Simulation summary

rhombohedral CdAl₄As₄Se in R3m, #160, n-type carriers by r2SCAN+SOC → thermopower at 300 K for a doping level of 1e+18 cm⁻³ -475 μV K⁻¹, thermopower at 300 K for a doping level of 1e+19 cm⁻³ -280 μV K⁻¹, thermopower at 300 K for a doping level of 1e+20 cm⁻³ -113 μV K⁻¹, thermopower at 300 K for a doping level of 1e+21 cm⁻³ -24 μV K⁻¹
trigonal Pd₃P₂S₈ in P-3m1, #164, valence-band holes by HSE06+SOC → thermopower at 300 K for a doping level of 1e+18 cm⁻³ 561 μV K⁻¹, thermopower at 300 K for a doping level of 1e+19 cm⁻³ 366 μV K⁻¹, thermopower at 300 K for a doping level of 1e+20 cm⁻³ 188 μV K⁻¹, thermopower at 300 K for a doping level of 1e+21 cm⁻³ 77 μV K⁻¹
RbClO4 in Pnma, holes by r2SCAN+SOC (remark: The holes are so heavy that they may hop rather than move in bands, which the calculation assumes) → thermopower at 300 K for a doping level of 1e+18 cm⁻³ 833 μV K⁻¹, thermopower at 300 K for a doping level of 1e+19 cm⁻³ 634 μV K⁻¹, thermopower at 300 K for a doping level of 1e+20 cm⁻³ 436 μV K⁻¹, thermopower at 300 K for a doping level of 1e+21 cm⁻³ 241 μV K⁻¹
rhombohedral Li₄TaNb₃O₁₂ in R3, #146, n-type carriers by HSE06+SOC → thermopower at 300 K for a doping level of 1e+18 cm⁻³ -712 μV K⁻¹, thermopower at 300 K for a doping level of 1e+19 cm⁻³ -514 μV K⁻¹, thermopower at 300 K for a doping level of 1e+20 cm⁻³ -318 μV K⁻¹, thermopower at 300 K for a doping level of 1e+21 cm⁻³ -142 μV K⁻¹
Ga2Ge2O7 in P21/c, holes by HSE06+SOC → thermopower at 300 K for a doping level of 1e+18 cm⁻³ 780 μV K⁻¹, thermopower at 300 K for a doping level of 1e+19 cm⁻³ 582 μV K⁻¹, thermopower at 300 K for a doping level of 1e+20 cm⁻³ 384 μV K⁻¹, thermopower at 300 K for a doping level of 1e+21 cm⁻³ 189 μV K⁻¹
post-perovskite CaPtO₃, n-type carriers by r2SCAN+SOC → thermopower at 300 K for a doping level of 1e+18 cm⁻³ -680 μV K⁻¹, thermopower at 300 K for a doping level of 1e+19 cm⁻³ -482 μV K⁻¹, thermopower at 300 K for a doping level of 1e+20 cm⁻³ -287 μV K⁻¹, thermopower at 300 K for a doping level of 1e+21 cm⁻³ -114 μV K⁻¹
PdTeI2 in P-1, electrons by r2SCAN+SOC (remark: The undoped crystal's own electrons and holes change the coefficient by 10 μV/K or more up to 10¹⁸ per cm³ at 300 K, up to 10¹⁹ at 600 K and up to 10²⁰ at 900 K, and the second set's often at heavier doping and lower temperature too. Those values hang on the gap, and on giving electrons and holes the same relaxation time. r2SCAN usually makes a gap too narrow. HSE06 gives these bands a gap of 0.49 eV) → thermopower at 300 K for a doping level of 1e+18 cm⁻³ -326 μV K⁻¹, thermopower at 300 K for a doping level of 1e+19 cm⁻³ -254 μV K⁻¹, thermopower at 300 K for a doping level of 1e+20 cm⁻³ -97 μV K⁻¹, thermopower at 300 K for a doping level of 1e+21 cm⁻³ -49 μV K⁻¹
orthorhombic CaBi₂ in Cmcm, #63, n-type carriers by r2SCAN+SOC (remark: The undoped crystal's own electrons and holes change the coefficient by 10 μV/K or more up to 10²¹ per cm³ at 300 K, up to 10²¹ at 600 K and up to 10²¹ at 900 K, and the second set's often at heavier doping and lower temperature too. Those values hang on the overlap, and on giving electrons and holes the same relaxation time. r2SCAN can close a real gap) → thermopower at 300 K for a doping level of 1e+18 cm⁻³ -20 μV K⁻¹, thermopower at 300 K for a doping level of 1e+19 cm⁻³ -20 μV K⁻¹, thermopower at 300 K for a doping level of 1e+20 cm⁻³ -20 μV K⁻¹, thermopower at 300 K for a doping level of 1e+21 cm⁻³ -11 μV K⁻¹
NaClO4·2H2O in P-1, holes by r2SCAN+SOC (remark: The holes are so heavy that they may hop rather than move in bands, which the calculation assumes) → thermopower at 300 K for a doping level of 1e+18 cm⁻³ 786 μV K⁻¹, thermopower at 300 K for a doping level of 1e+19 cm⁻³ 587 μV K⁻¹, thermopower at 300 K for a doping level of 1e+20 cm⁻³ 389 μV K⁻¹, thermopower at 300 K for a doping level of 1e+21 cm⁻³ 194 μV K⁻¹
triclinic Ag₂CuPO₄ in P1, #1, valence-band holes by HSE06+SOC → thermopower at 300 K for a doping level of 1e+18 cm⁻³ 662 μV K⁻¹, thermopower at 300 K for a doping level of 1e+19 cm⁻³ 464 μV K⁻¹, thermopower at 300 K for a doping level of 1e+20 cm⁻³ 272 μV K⁻¹, thermopower at 300 K for a doping level of 1e+21 cm⁻³ 107 μV K⁻¹
Sr2Bi2O5 in P21/m, holes by r2SCAN+SOC → thermopower at 300 K for a doping level of 1e+18 cm⁻³ 640 μV K⁻¹, thermopower at 300 K for a doping level of 1e+19 cm⁻³ 442 μV K⁻¹, thermopower at 300 K for a doping level of 1e+20 cm⁻³ 245 μV K⁻¹, thermopower at 300 K for a doping level of 1e+21 cm⁻³ 85 μV K⁻¹
Ca2GeSe3 in Immm, holes by HSE06+SOC → thermopower at 300 K for a doping level of 1e+18 cm⁻³ 635 μV K⁻¹, thermopower at 300 K for a doping level of 1e+19 cm⁻³ 438 μV K⁻¹, thermopower at 300 K for a doping level of 1e+20 cm⁻³ 246 μV K⁻¹, thermopower at 300 K for a doping level of 1e+21 cm⁻³ 65 μV K⁻¹